Crystal	Symmetry	Theory	V/N [Å^3/atom]
GdNiCuZnGa2	Cmcm	r²SCAN+rVV10	16